Simulation summary

rev-vdW-DF2//r2SCAN+rVV10 gives the removal of one surface atom as RhI3(g) on I adsorbed on clean Rh(100), coverage 3.5 nm⁻² (A = 1.15 nm² per surface cell) (remark: not checked against measurements; an upper bound; r2SCAN+rVV10's magnetism here may be an artefact) an energy required for removal at the least strongly held site found, any ligands being taken from the surface of 9.65 eV.
r2SCAN gives an interstitial O2 in amorphous InGaZnO_x (In:Ga:Zn = 1:1:2) (adjacent to a void, where the charge 0 state is a triplet O2 molecule with no metal bound to either O) (remark: a learned potential made the glass; not checked against measurements, and a related check on crystals missed; one site in one model; includes a lasting rearrangement of the glass) a correlation energy U of 0.28 eV.
r2SCAN+rVV10 gives an isolated Cl adatom on Zn(0001) a d_TS(ad–Zn), shortest, lowest-barrier hop of 2.24 Å, a height h at the TS of the most favorable hop, above the top atom of the clean surface of 2.72 Å, a QTAIM (Bader) charge at the saddle point of the lowest-barrier hop of -0.64 e and a size of the adatom's Hirshfeld spin moment at the activated state of the easiest hop of 0.00 μ_B.
r2SCAN predicts that the Rh(Ru) defect in RuSi (Pm-3m, cubic) has a Bader charge on Rh of -0.79 e, a μ(Rh) of 0 μ_B, a relaxation volume of 1.2 Å3, a minimum Rh-Si distance of 2.55 Å and a minimum Rh-Ru distance of 2.89 Å.
r2SCAN with a full core hole predicts that the mean spectrum of 8 random O atoms in amorphous 1:4:1 indium-gallium-zinc oxide (defect-free, melt-quenched sample 2, broadened by 1 eV, energy scale aligned to the experimental peak of ZnO) (remark: not checked against measurements; a learned potential made the glass) has an O K-edge XANES peak cross-section (only peak) of 1.11 Mb.
HSE06 predicts that the N(O)-Y(Hf) associate in zircon-type HfSiO4 (charge 0, spin 1, about Cs symmetry, nucleus: Hf with 7 O at 2.04 to 2.30 Å and 1 N at 2.23 Å, 2.23 Å from the atom with the most spin) (remark: the isotropic part lacks core polarization) has a ¹⁷⁷Hf HFC principal value A_ii (lowest in magnitude) of -14.9 MHz, a hafnium-177 hyperfine interaction tensor eigenvalue with the middle absolute value of -15.5 MHz and a largest-magnitude principal value of the ¹⁷⁷Hf hyperfine tensor of -17.4 MHz.
PBEsol on HSE06 geometries gives W on Hf's site next to a vacancy of Hf in monoclinic HfO2 (P21/c) (charge -1, spin 1/2, about C1 symmetry, nucleus: O with 2 Hf at 2.11 to 2.22 Å, with the most spin) (remark: this charge is never the stable one) an isotropic ¹⁷O HFCC of -24.1 MHz, an axial component of the ¹⁷O hyperfine tensor, (A∥ − A_iso)/2 of -106 MHz, a ¹⁷O C_Q of -12.0 MHz and a ∫(ρ↑ − ρ↓) dV over the atom's Voronoi cell of 0.735 electrons.
HSE06 ΔSCF on r2SCAN+rVV10 geometries gives an N atom (in H3N2; bonded to 2 H and N, and to In of the surface) of the adsorbed product of the step N2H4 → NHNH2* + H* (N2H4 dissociates at a bond to H) on clean InAs(110) (coverage = 0.64/nm2) (remark: not checked against measurements; the product may have lower forms) a N 1s XPS chemical shift referenced to the N atom bonded to N and 2 H in the free N2H4 molecule of -1.25 eV.